Calculated properties

## amorphous In-Ga-Zn oxide (In:Ga:Zn = 1:1:4), O atom (bonded to 4 Zn at 1.93 to 1.99 Å), defect-free, quenched sample 4
HSE06 on r2SCAN geometries results
remark: such values missed their lab check; a learned potential made the glass
¹⁷O quadrupole coupling C_Q (eQV_zz/h): -2.56 MHz